Computed values

When 1-hexene adsorbed on methylated a-SiO₂ (SiOCH model) with 2.8 Si-CH₃ and 1.4 OH per nm² (surface cell area 1.45 nm²) is calculated with transition-state theory on r2SCAN+rVV10 (remark: not checked against measurements; one patch of a glass that a learned potential made; the slab may have a lower form), the Arrhenius Ea for molecular desorption at 250 °C is 0.55 eV, the log10(ν_des / s⁻¹) for desorption of the intact molecule at 250 °C is 17.1, the log10 of the molecular desorption rate constant in s⁻¹ at 150 °C is 10.5, the log10 of the molecular desorption rate constant in s⁻¹ at 250 °C is 11.7, the log10 of the molecular desorption rate constant in s⁻¹ at 350 °C is 12.6 and the log10 of the molecular desorption rate constant in s⁻¹ at 450 °C is 13.2.